Simulation summary

## amorphous In-Zn oxide (In:Zn = 1:2), O atom (bonded to 3 In and 1 Zn; 2.96 Å from the defect) at an O vacancy holding one H (charge -1; as H on metal; the missing O was bonded to 3 In and 1 Zn; nearest metals In at 2.2 Å, In at 2.2 Å, Zn at 2.3 Å, In at 2.3 Å and In at 3.1 Å)
HSE06 on r2SCAN geometries results
remark: such values missed their lab check; a learned potential made the glass; it may ionize in a larger cell; metals trap two of the electrons, and in HSE06 such forms are almost never as stable as charge +1
C_Q (e²qQ/h) of ¹⁷O: 1.94 MHz

## amorphous Ga-Zn oxide (Ga:Zn = 1:5), O atom (bonded to 4 Zn; 2.81 Å from the defect) at an O vacancy (charge +2; the missing O was bonded to 5 Zn; nearest metals Zn at 2.3 Å, Zn at 2.3 Å, Zn at 2.4 Å, Zn at 2.6 Å and Zn at 2.7 Å)
r2SCAN results
remark: such values missed their lab check; a learned potential made the glass; includes a lasting rearrangement of the glass
C_Q (e²qQ/h) of ¹⁷O: -4.36 MHz
electric field gradient asymmetry parameter: 0.20

## non-crystalline In–Ga–Zn oxide with [In]:[Ga]:[Zn] = 1:3:6, O atom (bonded to 2 Ga and 1 Zn; 3.71 Å from the defect) at an O vacancy (charge +2; the missing O was bonded to 1 Ga and 3 Zn; nearest metals Zn at 2.2 Å, Ga at 2.3 Å, Zn at 2.5 Å, Zn at 2.6 Å and Ga at 3.1 Å)
r2SCAN results
remark: such values missed their lab check; a learned potential made the glass; includes a lasting rearrangement of the glass
C_Q (e²qQ/h) of ¹⁷O: 5.58 MHz
electric field gradient asymmetry parameter: 0.24

## amorphous In-Ga oxide (In:Ga = 1:2), O atom (bonded to 2 In and 2 Ga at 1.97 to 2.25 Å), defect-free, quenched sample 7
r2SCAN results
remark: such values missed their lab check; a learned potential made the glass
C_Q (e²qQ/h) of ¹⁷O: -2.11 MHz
electric field gradient asymmetry parameter: 0.66